Simulation summary

Ga on 1L 1T-ZrS2 (one adsorbed atom) | r2SCAN+rVV10 (remark: this method missed its lab check on metal adatoms; may depend on the cell and k-mesh) | adatom adsorption energy, E_ads = E(slab+atom) − E(slab) − E(atom) -2.502 eV
individual Pd atom on an uncovered NiAl(110) substrate | RPBE (remark: the same calculation in r2SCAN+rVV10 missed its lab check on metal adatoms) | adatom adsorption energy, E_ads = E(slab+atom) − E(slab) − E(atom) -3.187 eV
a single Rh adatom on Al(100) | GGA-PBEsol (remark: the same calculation in r2SCAN+rVV10 missed its lab check on metal adatoms; the adatom is metastable, as it's lower once it enters or rearranges the surface; the adatom is partly embedded, or the surface buckles under it) | adatom adsorption energy, E_ads = E(slab+atom) − E(slab) − E(atom) -8.110 eV
single osmium atom on the (110) face of tantalum | r2SCAN+rVV10 (remark: this method missed its lab check on metal adatoms) | adatom adsorption energy, E_ads = E(slab+atom) − E(slab) − E(atom) -8.317 eV
single Ru adatom on Cu(111) with Cr in a quarter of its top layer | GGA-PBEsol (remark: the same calculation in r2SCAN+rVV10 missed its lab check on metal adatoms; the program warned about an electronic state; functionals disagree on its spin; the added element's arrangement is assumed) | adatom adsorption energy, E_ads = E(slab+atom) − E(slab) − E(atom) -5.619 eV
a single Ag adatom on Ru(10-10) | RPBE (remark: the same calculation in r2SCAN+rVV10 missed its lab check on metal adatoms; the program warned about an electronic state; the slab's magnetism may be an artefact) | adatom adsorption energy, E_ads = E(slab+atom) − E(slab) − E(atom) -2.263 eV
single Pd adatom on 4H-SiC(0001), with one H on each top Si atom | GGA-PBEsol (remark: the same calculation in r2SCAN+rVV10 missed its lab check on metal adatoms) | adatom adsorption energy, E_ads = E(slab+atom) − E(slab) − E(atom) -3.042 eV
a single Mg adatom on bare β-Mo2N(001) | r2SCAN+rVV10 (remark: this method missed its lab check on metal adatoms; the slab's magnetism may be an artefact) | adatom adsorption energy, E_ads = E(slab+atom) − E(slab) − E(atom) -1.861 eV
single sodium atom on the (110) face of tungsten | RPBE (remark: the same calculation in r2SCAN+rVV10 missed its lab check on metal adatoms) | adatom adsorption energy, E_ads = E(slab+atom) − E(slab) − E(atom) -1.980 eV
single Na adatom on clean Ge(100)-p(2×2) with buckled dimers | HSE06+D3(BJ)//r2SCAN+rVV10 (remark: the same calculation in r2SCAN+rVV10 missed its lab check on metal adatoms; it lies within the top layers, so is no ordinary adatom; may depend on the cell and k-mesh) | adatom adsorption energy, E_ads = E(slab+atom) − E(slab) − E(atom) -2.013 eV
a single Pt adatom on monolayer h-BN | HSE06+D3(BJ)//r2SCAN+rVV10 (remark: the same calculation in r2SCAN+rVV10 missed its lab check on metal adatoms) | adatom adsorption energy, E_ads = E(slab+atom) − E(slab) − E(atom) -1.492 eV
a single Ni adatom on Ti(0001) under 1.5% of biaxial compression | GGA-PBEsol (remark: the same calculation in r2SCAN+rVV10 missed its lab check on metal adatoms; the program warned about an electronic state) | adatom adsorption energy, E_ads = E(slab+atom) − E(slab) − E(atom) -5.637 eV
a single Zn adatom on TiN(111), with a full layer of O in the places of the next N | RPBE (remark: the same calculation in r2SCAN+rVV10 missed its lab check on metal adatoms; an idealized termination) | adatom adsorption energy, E_ads = E(slab+atom) − E(slab) − E(atom) -0.014 eV
a single N adatom on Ir(100) | GGA-PBEsol (remark: not checked against measurements) | adatom adsorption energy, E_ads = E(slab+atom) − E(slab) − E(atom) -5.858 eV
a single Mo adatom on two layers of pseudomorphic Cu on Pt(111) | RPBE (remark: the same calculation in r2SCAN+rVV10 missed its lab check on metal adatoms; the adatom is metastable, as it's lower once it enters or rearranges the surface; it's partly embedded in the top layer; functionals disagree on its spin; the added element's arrangement is assumed) | adatom adsorption energy, E_ads = E(slab+atom) − E(slab) − E(atom) -2.303 eV
single rhenium atom on the (0001) face of zinc | RPBE (remark: the same calculation in r2SCAN+rVV10 missed its lab check on metal adatoms; functionals disagree on its spin) | adatom adsorption energy, E_ads = E(slab+atom) − E(slab) − E(atom) -2.908 eV
a single W adatom on Mo(110) with Ru in a quarter of its top layer | GGA-PBEsol (remark: the same calculation in r2SCAN+rVV10 missed its lab check on metal adatoms; the added element's arrangement is assumed) | adatom adsorption energy, E_ads = E(slab+atom) − E(slab) − E(atom) -7.621 eV
single Rh adatom on 1L-MoSe2 | r2SCAN+rVV10 (remark: this method missed its lab check on metal adatoms) | adatom adsorption energy, E_ads = E(slab+atom) − E(slab) − E(atom) -2.687 eV
a single Ir adatom on diamond(111), with one H on each top C atom | HSE06+D3(BJ)//r2SCAN+rVV10 (remark: the same calculation in r2SCAN+rVV10 missed its lab check on metal adatoms; it has partly or wholly broken a bond of the surface) | adatom adsorption energy, E_ads = E(slab+atom) − E(slab) − E(atom) -2.110 eV
single gold atom on the (100) face of silver | r2SCAN+rVV10 (remark: this method missed its lab check on metal adatoms) | adatom adsorption energy, E_ads = E(slab+atom) − E(slab) − E(atom) -3.392 eV
single manganese atom on the (100) face of gold | RPBE (remark: the same calculation in r2SCAN+rVV10 missed its lab check on metal adatoms) | adatom adsorption energy, E_ads = E(slab+atom) − E(slab) − E(atom) -2.718 eV
single niobium adatom on bare WC(0001) ending in W | r2SCAN+rVV10 (remark: this method missed its lab check on metal adatoms) | adatom adsorption energy, E_ads = E(slab+atom) − E(slab) − E(atom) -5.785 eV
a single S adatom on bare wurtzite ZnO(10-10) | HSE06+D3(BJ)//r2SCAN+rVV10 (remark: not checked against measurements) | adatom adsorption energy, E_ads = E(slab+atom) − E(slab) − E(atom) -2.564 eV
a single Co adatom on Rh(111) under 3% of biaxial tension | r2SCAN+rVV10 (remark: this method missed its lab check on metal adatoms; the slab's magnetism may be an artefact) | adatom adsorption energy, E_ads = E(slab+atom) − E(slab) − E(atom) -3.882 eV
one Nb adatom on a θ-TaN(0001) slab whose next N layer is wholly NH | r2SCAN+rVV10 (remark: this method missed its lab check on metal adatoms; the adatom is metastable, as it's lower once it enters or rearranges the surface; it has partly or wholly broken a bond of the surface; the program warned about an electronic state; the slab's magnetism may be an artefact; an idealized termination) | adatom adsorption energy, E_ads = E(slab+atom) − E(slab) − E(atom) -6.817 eV
Au on 1L 1T-PtS2 (one adsorbed atom) | HSE06+D3(BJ)//r2SCAN+rVV10 (remark: the same calculation in r2SCAN+rVV10 missed its lab check on metal adatoms) | adatom adsorption energy, E_ads = E(slab+atom) − E(slab) − E(atom) -1.194 eV
Mo on 1L 1T-HfSe2 (one adsorbed atom) | r2SCAN+rVV10 (remark: this method missed its lab check on metal adatoms) | adatom adsorption energy, E_ads = E(slab+atom) − E(slab) − E(atom) -2.761 eV
single Ta adatom on 1.5% biaxially tensile-strained Co(0001) | r2SCAN+rVV10 (remark: this method missed its lab check on metal adatoms) | adatom adsorption energy, E_ads = E(slab+atom) − E(slab) − E(atom) -6.545 eV
single gold atom on the (100) face of palladium | RPBE (remark: the same calculation in r2SCAN+rVV10 missed its lab check on metal adatoms; the slab's magnetism may be an artefact) | adatom adsorption energy, E_ads = E(slab+atom) − E(slab) − E(atom) -2.576 eV
a single Ta adatom on Mg(0001) | r2SCAN+rVV10 (remark: this method missed its lab check on metal adatoms) | adatom adsorption energy, E_ads = E(slab+atom) − E(slab) − E(atom) -2.828 eV